gaseous Al(SiMe3)Cl2, name: dichloro(trimethylsilyl)aluminium by G0W0@ωB97X-D3(BJ)//ωB97X-D3(BJ) => binding energy of occupied level 1, counted from the highest, with levels of like energy grouped 9.7 eV
C-type Y<sub>2</sub>O<sub>3</sub>, Hf<sub>Y</sub>-O<sub>i</sub> associate, charge 0, spin 1/2, on the Y site with 6 O at a mean 2.28 Å, about C1 symmetry, nucleus: Y with 6 O at 2.25 to 2.30 Å, 4.15 Å from the atom with the most spin by r²SCAN on HSE06 geometries (remark: this charge is never the stable one; the isotropic part lacks core polarization) => ⁸⁹Y Fermi contact coupling a<sub>iso</sub> -4.02 MHz, Y-89 axial HFCC b (A∥ = a<sub>iso</sub> + 2b) -1.64 MHz
zinc-blende GaP, P<sub>Ga</sub>, charge +1, spin 1/2, about C3v symmetry, nucleus: Ga with 4 P at 2.35 to 2.43 Å, 4.57 Å from the atom with the most spin, mean of 6 alike by r²SCAN on HSE06 geometries => spin density integrated over the atom's Voronoi cell 0.001 electrons
Ca-substituted InSb (F-43m, 3.12% Ca occupancy on the In site, 4.5×10²⁰ cm⁻³), periodic array of neutral dopants, at the undoped r2SCAN+rVV10 lattice, no spin-orbit coupling by LAK on r²SCAN geometries (remark: not checked against measurements) => theoretical band gap of the pristine host 0.346 eV
a-InZnO (In:Zn = 1:2), O atom (bonded to 1 In and 3 Zn; 2.54 Å from the defect) at an O vacancy with one H 2.6 Å away (charge -1; as H on metal; the missing O was bonded to 2 In and 1 Zn; the metals nearest to the vacant site are Zn at 1.7 Å, In at 1.7 Å, In at 1.9 Å, In at 3.2 Å and Zn at 3.7 Å) by r2SCAN (remark: such values missed their lab check; a learned potential made the glass; metals trap two of the electrons, and in HSE06 such forms are almost never as stable as charge +1) => C_Q(¹⁷O) 1.24 MHz, electric field gradient asymmetry parameter 0.11
4H-SiC (space group #186), Sc<sub>Si</sub>-V<sub>C</sub> associate, on the hexagonal site of C and the quasi-cubic site of Si, net spin 1 μB at charge 0 and 0 μB at charge -1 by HISS (remark: the spin is unsure; such values missed their lab check) => spectral width of the emission at T = 0 K (e⁻ capture, initial q = 0) 0.38 eV, emission FWHM at 0 K for hole capture in charge state -1 0.41 eV
NH<sub>2</sub>/NH-terminated β-Si<sub>3</sub>N<sub>4</sub>(0001) (6.0 NH<sub>2</sub> nm⁻², 6.0 NH nm⁻²), reaction N-SiH2(NHtBu)* + NH2 → N-SiH2(NH2)* + NHtBu (ligand's substitution by a radical; following N-H* + SiH2(NHtBu)2 → N-SiH2(NHtBu)* + tBuNH2; the grafted Si is bonded to one NH of the surface), 1.50 nm² cell by HSE06-D3(BJ)//r²SCAN+rVV10 with a ωB97M-V cluster correction (remark: not checked against measurements; a barrierless path may exist) => E<sub>act</sub>, measured from the start of the reaction coordinate 0.17 eV, apparent activation energy (TS relative to the separated reactants) -0.07 eV, reverse activation energy from the adsorbed products 0.52 eV, overall energy barrier including desorption (largest rise from any state to a later one) 0.38 eV
AbbA BaC-stacked antiparallel heterobilayer of MgCl<sub>2</sub> on GaS, sites lettered from the bottom, anions in capitals, strained to a common lattice by rev-vdW-DF2 (remark: not checked against measurements) => VB edge position relative to E<sub>vac</sub> on the upper side -6.307 eV, conduction band edge E<sub>c</sub> relative to the vacuum level on the upper side -3.913 eV
one potassium atom on an unsupported 1H-NbS<sub>2</sub> monolayer with a pair of sulfur vacancies stacked directly above one another in the two faces, where it lands by rev-vdW-DF2 => minimum K–S distance 3.46 Å
amorphous In-Ga-Zn oxide (In:Ga:Zn = 2:3:1), In atom (bonded to 6 O; 2.80 Å from the defect) at interstitial H (charge -1; as a hydroxyl; nearest metals In at 2.6 Å, In at 2.7 Å, In at 2.7 Å, In at 2.8 Å and In at 2.9 Å) by HSE06 on r²SCAN geometries (remark: such values missed their lab check, which had only other elements; a learned potential made the glass; it may ionize in a larger cell; metals trap two of the electrons, and in HSE06 such forms are almost never as stable as charge +1; includes a lasting rearrangement of the glass) => ¹¹⁵In quadrupole coupling C_Q (eQV_zz/h) 143 MHz
a-GaZnO (Ga:Zn = 5:1), Ga atom (bonded to 4 O; 2.58 Å from the defect) at an O vacancy (charge 0; the missing O was bonded to 3 Ga; nearest metals Ga at 1.2 Å, Ga at 1.7 Å, Ga at 2.6 Å, Ga at 3.1 Å and Ga at 3.1 Å) by HSE06 on r²SCAN geometries (remark: such values missed their lab check; a learned potential made the glass; includes a lasting rearrangement of the glass) => ⁷¹Ga QCC (C_Q) -26.6 MHz
regular In-O bond in the near-interface region of Al<sub>2</sub>O<sub>3</sub> on the cation-terminated (001) surface of In<sub>0.5</sub>Ga<sub>0.5</sub>As, 0.5 Å into the amorphous Al2O3 from interface 1, the upper cation-terminated (001) face of In0.5Ga0.5As against Al2O3, total charge 0, reaction: In-O + H2O → In-OH + H-O by r²SCAN+rVV10 + transition-state theory with a kT/h prefactor (remark: one path at one site in one model; not checked against measurements) => log10 of the ZPE-corrected forward rate constant in s⁻¹ at 125 °C 7.0, log10 of the ZPE-corrected forward rate constant in s⁻¹ at 400 °C 9.7
corundum (Al<sub>2</sub>O<sub>3</sub>), W<sub>Al</sub>, net spin 2 μB at charge -1 and 1 μB at charge -2 by DD-r²SCAN (remark: one charge is never the lowest (negative U); a lower state was found; such values missed their lab check) => relaxation energy in charge state -1, from the equilibrium geometry of charge state -2 2.76 eV, Huang–Rhys factor in charge state -1, starting from the geometry of charge state -2 74, effective phonon energy at charge -1, -1/-2 configuration coordinate 34 meV, relaxation energy in charge state -2, from the equilibrium geometry of charge state -1 1.07 eV, Huang–Rhys factor in charge state -2, starting from the geometry of charge state -1 27, effective phonon energy at charge -2, -1/-2 configuration coordinate 29 meV
homogeneous gas-phase protolytic reaction between SnCl<sub>4</sub> and CH<sub>3</sub>SH producing Sn(CH<sub>3</sub>S)Cl<sub>3</sub> and HCl by transition-state theory with Eckart tunneling on r²SCAN-D4//ωB97X-D3(BJ) (remark: the same calculation in ωB97M-V missed its lab check on rates) => log₁₀ of the second-order rate constant (cm³ molecule⁻¹ s⁻¹) in the infinite-pressure limit at 100 °C -18.2, log₁₀ of the second-order rate constant (cm³ molecule⁻¹ s⁻¹) in the infinite-pressure limit at 200 °C -17.3, log₁₀ of the second-order rate constant (cm³ molecule⁻¹ s⁻¹) in the infinite-pressure limit at 300 °C -16.7, log₁₀ of the second-order rate constant (cm³ molecule⁻¹ s⁻¹) in the infinite-pressure limit at 400 °C -16.2
α-quartz SiO2 (space group P3221), C on Si's site next to interstitial H, net spin 0 μB at charge +1 and 1 μB at charge 0, in a metastable form at charge 0 by HISS (remark: one charge is never the lowest (negative U); one vibration describes it poorly; other motions may carry the capture; such barriers missed their lab check, and real ones can be far lower) => ΔE<sub>b</sub> for e⁻ capture (Marcus), initial charge state +1 0.04 eV
reaction HfCp(NH)Cl2* → HfCp(NH)Cl* + Cl* on Hf/N-terminated HfN(100) by rev-vdW-DF2 => d(Hf–Cl) at the transition state for the bond being cleaved 3.41 Å, rigid-slab imaginary frequency at the first-order saddle point, given as a positive number 28 1/cm, Bader charge on the adsorbate in the transition state (net) -1.18 e, E<sub>ZPE</sub>(TS) − E<sub>ZPE</sub>(IS) 0.00 eV
a-InGaO (In:Ga = 1:2), O atom (bonded to 2 In and 2 Ga; to 1 In and 2 Ga without the defect; 2.49 Å from the defect) at an O vacancy (charge 0; the missing O was bonded to 3 Ga; nearest metals Ga at 1.4 Å, Ga at 1.6 Å, Ga at 2.3 Å, In at 3.2 Å and In at 3.7 Å) by r2SCAN (remark: such values missed their lab check; a learned potential made the glass; includes a lasting rearrangement of the glass) => C_Q(¹⁷O) 2.88 MHz, electric field gradient asymmetry parameter 0.73
Al(CH<sub>3</sub>)<sub>2</sub> on the Al-terminated (100) surface of RuAl precovered with 13.0 F/nm², 1.07 nm² cell by RPBE//rev-vdW-DF2 (remark: the same calculation in rev-vdW-DF2 missed its lab check on clean surfaces; the surface itself rearranges) => formation energy E<sub>f</sub> with respect to solid aluminum and gaseous CH<sub>4</sub> and H<sub>2</sub> -0.40 eV
CHOH adsorbate on Rh(111) precovered with ethylcyclopentadienyl at an areal density of 1.9 nm⁻², 1.57 nm² cell by rev-vdW-DF2 => minimum bond length from adsorbed-species carbon to surface rhodium 2.05 Å, carbon–hydrogen bond length in the adsorbate 1.11 Å, carbon–oxygen bond length in the adsorbate 1.37 Å, oxygen–hydrogen bond length in the adsorbate 0.99 Å
gaseous AlMe2(NC4H8)⁺, doublet, cation of: dimethyl(pyrrolidino)aluminium by ωB97X-D3(BJ) => q<sub>Hirshfeld</sub>(Al) 0.70 e, Hirshfeld charge q(CH3) of each methyl ligand -0.10 e, Hirshfeld charge on the pyrrolidino ligand 0.50 e, Hirshfeld spin population ρ<sub>spin</sub>(Al) 0.05, Hirshfeld fragment spin population per methyl ligand 0, Hirshfeld spin population on the pyrrolidino ligand 0.95
Zr<sub>2</sub>Al<sub>2</sub>O<sub>7</sub> with an amorphous structure, one Ar atom, at one cell's lowest site, centred 2.23 Å from the nearest atom of the undisturbed glass, closest contact Ar to O 2.58 Å, at rest by r²SCAN+rVV10 (remark: a learned potential made the glass; bonds of the glass change) => Ar Bader charge -0.03 e, displacement of the most displaced atom of the amorphous host 0.75 Å, deformation energy of the glass 0.47 eV
2H-WS<sub>2</sub> (space group #194), Ta<sub>W</sub>-H<sub>i</sub> associate, 2H polytype, at the measured lattice, charge 0, atom: S with 2 W at 2.41 Å and 1 Ta at 2.42 Å, 2.4 Å from the defect by r2SCAN => S Bader charge q (ground state) -0.74 e, Δq<sub>Bader</sub>(S) relative to the pristine bulk -0.06 e
M-phase (P21/c) Hf<sub>0.5</sub>Zr<sub>0.5</sub>O<sub>2</sub> (001) film with 6 layers of metal ions and vacuum on both sides, Hf and Zr in alternate planes, 2×1 cell, bare, doped with 2 La for Hf and 1 O vacancy per 53 Å² cell, dopants in the outermost cation layer at the face with the lower vacuum level before doping by one-shot HSE06 on r²SCAN+rVV10 orbitals and geometries (remark: not checked against measurements; includes a lasting rearrangement of the host) => La dissolution energy from hexagonal-phase La<sub>2</sub>O<sub>3</sub>, with monoclinic HfO<sub>2</sub> as by-product -0.798 eV per La
cubic diamond (C), Y<sub>C</sub>, charge +1, no free-carrier scattering, 1e20 defects/cm³ by r²SCAN + T-matrix and Boltzmann transport (remark: this method missed its lab check on dopants that give free carriers; rough, as its electronic state depends on the k-points; rough, as a distortion around the defect is nearly unstable; its structure depends on the supercell's size) => k<sub>L</sub> (T = 200 K) 447 W m⁻¹ K⁻¹, k<sub>L</sub> (T = 400 K) 370 W m⁻¹ K⁻¹, k<sub>L</sub> (T = 600 K) 340 W m⁻¹ K⁻¹
tetragonal SrTiO<sub>3</sub>(001) surface with SrO termination, bare to begin with, plus 14.9 adsorbed HF per nm², removal of one surface atom as H2O(g), 1.21 nm² cell by HSE06//r²SCAN+rVV10 (remark: not checked against measurements; a rebuilt layer, which a real surface needn't reach; an upper bound) => removal energy at the easiest site found, with any ligands taken from the surface 0.74 eV
diamond-cubic Ge, vanadium interstitial, at the measured lattice, charge +2, spin 3/2, about Td symmetry, nucleus: Ge with 4 Ge at 2.45 to 2.52 Å and 1 V at 2.86 Å, 2.86 Å from the atom with the most spin, mean of 6 alike by PBEsol on HSE06 geometries => spin density integrated over the atom's Voronoi cell 0.060 electrons
amorphous oxide with a metal composition of In:Ga:Zn = 2:1:2, O atom (bonded to 3 In and 1 Ga; 2.98 Å from the defect) at interstitial H (charge -1; as H on metal; nearest metals Zn at 1.6 Å, Ga at 1.8 Å, In at 2.8 Å, In at 3.1 Å and In at 3.3 Å) by r2SCAN (remark: such values missed their lab check; a learned potential made the glass; usually not the lowest form at this charge) => C_Q(¹⁷O) 4.29 MHz, electric field gradient asymmetry parameter 0.23
oxygen vacancy in amorphous mixed In–Sb oxide, metal ratio In:Sb = 5:1 by HSE06 (relaxed in HSE06) (remark: a learned potential made the glass; probably too shallow; leaves out levels buried in the valence band; some of its traps are shallow in r2SCAN, and may ionise in a larger cell) => standard deviation over sites of the occupied Kohn-Sham defect level, charge 0 0.32 eV
wurtzite AlN, Cr<sub>Al</sub>, charge +1, spin 1, about C3v symmetry, nucleus: N with 1 Cr at 1.86 Å and 3 Al at 1.93 to 1.94 Å, 1.86 Å from the atom with the most spin, mean of 3 alike by HSE06 => isotropic part of the nitrogen-14 hyperfine tensor -4.00 MHz, axial part b of the ¹⁴N hyperfine interaction (A∥ = a<sub>iso</sub> + 2b) -1.20 MHz, ¹⁴N quadrupole coupling constant e²qQ/h 0.72 MHz, asymmetry parameter η 0.35, spin density integrated over the atom's Voronoi cell -0.018 electrons, s-orbital spin population in the atom's PAW sphere -0.003 electrons
antimony-doped 2H-MoSe<sub>2</sub> (P63/mmc) at a doping concentration of 2.0×10²¹ cm⁻³ (6.25% of Se sites), bulk layered crystal, periodic array of neutral dopants, at the undoped r2SCAN+rVV10 lattice, no spin-orbit coupling by r²SCAN on r²SCAN+rVV10 geometries (remark: the same calculation in HSE06 missed its lab check) => theoretical host band gap change from the same number of free holes alone (jellium countercharge, no dopant atoms) 0.016 eV
antiparallel BL CdCl<sub>2</sub> in the AbC AcB → AbC BaC sliding transition, sites lettered from the bottom, anions in capitals by LDA (remark: not checked against measurements; the LDA lacks long-range dispersion) => interlayer binding energy per unit area 7.06 meV Å⁻²
tetragonal HfAl<sub>3</sub> (space group #139), freestanding nanowire (growth direction [001], diameter 0.44 nm), D022 structure, 8 atoms per repeat, as Al6Hf2 by PBEsol on rescaled r²SCAN geometries (remark: partly reconstructed from the ideal cut) => electronic density of states at the Fermi energy, N(E<sub>F</sub>) 0.482 states/(eV atom)